DFT results

Calculations on Cu₃Ir in Cmmm (using the CoCu₃ cell parameters) with PBEsol yield a mean NN distance of 2.452 Å and a mean bond length between the Ir site and its 12 nearest neighbours of 2.507 Å.

With PBEsol, we obtain for CrMoN₂ in P3̄m1 (+2% biaxial strain parallel to (0001), zero out-of-plane strain) a mean NN distance of 2.079 Å, a minimum first-shell distance around Mo of 2.170 Å and a distance from Mo to its farthest first-shell neighbor of 2.170 Å.